First-principles data

At the Stillinger-Weber (force field) level, CdHg<sub>5</sub>Te<sub>6</sub> in #157 shows a transverse sound velocity v<sub>t</sub> of the polycrystalline aggregate of 1.407 km/s and a θ<sub>D</sub> from the mean sound velocity of 145.6 K.
At the r2SCAN level, HfTiMo2N2 in Imma shows a transverse sound velocity v<sub>t</sub> of the polycrystalline aggregate of 3.850 km/s and a θ<sub>D</sub> from the mean sound velocity of 549.0 K.
At the PET-OMat-S (machine-learned potential) level, PtCu<sub>4</sub>Ni<sub>2</sub> in #2 shows a transverse sound velocity v<sub>t</sub> of the polycrystalline aggregate of 2.352 km/s and a θ<sub>D</sub> from the mean sound velocity of 342.7 K.
At the PBEsol level, SrPbZr3O8 in Cm shows a transverse sound velocity v<sub>t</sub> of the polycrystalline aggregate of 2.696 km/s and a θ<sub>D</sub> from the mean sound velocity of 361.8 K.
According to PET-OMat-S (machine-learned potential), Cu<sub>2</sub>Al<sub>4</sub>AsPSe<sub>4</sub> in #21 has a transverse sound velocity v<sub>t</sub> of the polycrystalline aggregate of 2.821 km/s and a θ<sub>D</sub> from the mean sound velocity of 333.8 K.
According to PBEsol, Mn<sub>2</sub>Fe<sub>3</sub>Pt<sub>2</sub>Ni<sub>3</sub> in #99 (remark: not the ground state) has a transverse sound velocity v<sub>t</sub> of the polycrystalline aggregate of 3.024 km/s and a θ<sub>D</sub> from the mean sound velocity of 437.6 K.
According to SevenNet-0 (machine-learned potential), BaSr<sub>5</sub>Ti<sub>4</sub>O<sub>14</sub> in #65 has a transverse sound velocity v<sub>t</sub> of the polycrystalline aggregate of 3.550 km/s and a θ<sub>D</sub> from the mean sound velocity of 495.6 K.
According to PBEsol, CaV<sub>2</sub>B<sub>6</sub> in #71 has a transverse sound velocity v<sub>t</sub> of the polycrystalline aggregate of 6.529 km/s and a θ<sub>D</sub> from the mean sound velocity of 1010 K.